Calculated properties

When cubic cesium trifluorozincate (CsZnF3) (Pm-3m, cubic) is calculated with DFT (r2SCAN), the lowest Γ-point phonon frequency excluding acoustic modes (imaginary reported as negative) is 121.8 cm-1, the relative permittivity εr (electronic contribution, averaged over directions) is 2.641, the static refractive index n(0) averaged over directions is 1.625 and the linear birefringence (e-ray index minus o-ray index) is 0.000. We ran DFT (PBEsol) on tetragonal BaSrHfTiO6 (P4/nmm, tetragonal) (-0.75% biaxial strain in the (001) plane) and found that its computed band gap is 1.8 eV. We ran DFT (PBEsol) on tetragonal Sc2AgCuCl8 (P-4, tetragonal) and found that its E_form is -1.5 eV atom⁻¹. When rhombohedral NaBiH6 (R-3, rhombohedral) (+1.5% biaxial strain in the (0001) plane) is calculated with MACE-MPA-0 (machine-learned potential), the E_strained − E_unstrained is 0.326 meV/atom and the average in-plane stress (tensile positive) is 0.242 GPa. When trigonal CdZn2S3 (P3m1, trigonal) (+3% uniaxial strain along [11-20]) is calculated with DFT (PBE), the lattice parameter a is 3.943 Å, the lattice constant c is 19.45 Å, the volumetric mass density is 4.217 g cm⁻³, the mean distance to the closest neighbouring atom is 2.386 Å, the minimum first-shell distance around Cd is 2.516 Å and the first-shell Cd bond distance (max.) is 2.556 Å. We ran DFT (PBEsol) on hexagonal Ta2VN3 (P-6, hexagonal) and found that its E_form is -1.3 eV atom⁻¹. We ran DFT (r2SCAN) on trigonal bismuth sesquioxide (Bi2O3) (P-3m1, trigonal) and found that its electron effective mass m* is 0.29 m_e. We ran r²SCAN+D4 on a two-dimensional crystal of BiSbSe3 (+0.75% biaxial strain in its plane) and found that its electron effective mass m* is 0.13 m_e. When a two-dimensional crystal of NaSbBr4 is calculated with DFT (PBEsol), the ionization potential is 6.7 eV. We ran DFT (r2SCAN) on B2 CoAl (Pm-3m) (+1% biaxial strain in the (001) plane) and found that its cell volume per atom is 11 Å³/atom. We ran DFT (PBEsol) on hexagonal TiMoN2 (P63/mmc, hexagonal) (at 8 GPa) and found that its change in cell volume is -2.286 %. When Mn3Al (I4/mmm) (-1% biaxial strain in the (001) plane) is calculated with DFT (PBEsol), the cell volume per atom is 12 Å³/atom. We ran DFT (PBEsol) on rhombohedral InGaMgO4 (R3m, rhombohedral) (-0.5% uniaxial strain along [0001]) (remark: doubtful) and found that its hole eff. mass (directional harmonic avg.) is 2.886 m_e. We ran DFT (PBE) on hexagonal BSbO4 (P6422, hexagonal) (remark: without LO-TO splitting) and found that its top zone-centre optical mode is 1035 cm-1. When hexagonal WMoO4 (P-6m2, hexagonal) (-1% biaxial strain in the (0001) plane) is calculated with DFT-LDA, the computed band gap is 0.6 eV. We ran r²SCAN+rVV10 on rhombohedral Cd2SeTe (R3m, rhombohedral) (+2% biaxial strain in the (0001) plane) and found that its computed band gap is 0.7 eV. We ran PET-MAD-S 1.6 (machine-learned potential) on trigonal PbHgZn6S8 (P3m1, trigonal) and found that its cell volume per atom is 22 Å³/atom. When anatase hafnium(IV) oxide is calculated with LDA (VWN), the computed band gap is 4.2 eV. Experimentally, HfO2 (phase not stated) has a band gap of 5.68 eV. We ran HSE06@PBE on Al2AsSb (R3m) (-0.5% biaxial strain in the (0001) plane) and found that its computed band gap is 1.1 eV. We ran DFT (r2SCAN) on cubic nickel sulphide (NiS) (Fm-3m, cubic) and found that its mean density of states in a window of roughly ±0.2 eV centred on EF is 0.625 states/eV per atom, its average electron speed at the Fermi level is 7.131 10⁵ m/s and its E − E(P-3m1) is 35.52 meV/atom. When rhombohedral Li7NbO6 (R3, rhombohedral) (+2% biaxial strain in the (10-10) plane) is calculated with HSE06@PBE, the computed band gap is 5.8 eV. We ran PET-OMat-S (machine-learned potential) on RuCoNi2Si8 (P2/m) (-3% biaxial strain in the (001) plane) and found that its E_strained − E_unstrained is 13.59 meV/atom and its average in-plane stress (tensile positive) is -4.981 GPa. When a sheet of TaSnS3Se (+1% biaxial strain in its plane) is calculated with DFT (PBEsol), the mean density of states in a window of roughly ±0.2 eV centred on EF is 0.387 states/eV per atom, the E_strained − E_unstrained is 1.651 meV/atom and the average in-plane stress (tensile positive) is 0.690 N/m. When Sn4Si4C5Ge3 (Pm) is calculated with DFT-LDA, the computed band gap is 0.0 eV.